δ-gallium selenide in #186, uniaxial [11-20] strain of +2%
functional: r2SCAN+D3(BJ)
average lateral strain: -0.470 %

ordered Mg$_{0.25}$Cd$_{0.75}$Te in #156, uniaxial [1-100] strain of +1%
functional: HSE
average lateral strain: -0.326 %

WAl$_5$ in #155, uniaxial [1-100] strain of +3.6%
functional: r²SCAN
average lateral strain: -0.806 %

chalcopyrite copper gallium sulfide in #122, uniaxial [110] strain of -1%
functional: HSE
average lateral strain: 0.283 %

B$_3$N$_2$As in #119, uniaxial [001] strain of -1.2%
functional: r²SCAN
average lateral strain: 0.255 %

GeSi$_2$ in #156, uniaxial [0001] strain of -1.2%
functional: r²SCAN
average lateral strain: 0.194 %

rhombohedral boron nitride, uniaxial [11-20] strain of +1%
functional: r2SCAN+rVV10
average lateral strain: -0.099 %

SrCu$_2$O$_2$ in #141, uniaxial [110] strain of +0.8%
functional: r²SCAN
average lateral strain: -0.243 %

Hf2Cr3Mn in R-3m, +2.4% uniaxial strain along [11-20]
functional: r²SCAN
average lateral strain: -0.763 %

zircon-type lutetium orthovanadate, uniaxial [110] strain of +1%
functional: r²SCAN
average lateral strain: -0.395 %

TiSiC2 in P-4m2, -0.5% uniaxial strain along [110]
functional: r²SCAN
average lateral strain: 0.202 %

RbLiZnF$_6$ in #149, uniaxial [0001] strain of +0.75%
functional: r²SCAN
average lateral strain: -0.215 %

Ge$_9$C in #160, uniaxial [0001] strain of +0.8%
functional: r²SCAN
average lateral strain: -0.131 %

nickel metasilicate (NiSiO$_3$) in #148, uniaxial [0001] strain of -1.5%
functional: HSE
average lateral strain: 0.304 %

Cs$_2$HfBr$_5$I in #107, uniaxial [110] strain of -2%
functional: r²SCAN
average lateral strain: 0.707 %

ordered In$_{0.5}$Ga$_{0.5}$BN$_2$ in #121, uniaxial [001] strain of -0.8%
functional: r²SCAN
average lateral strain: 0.257 %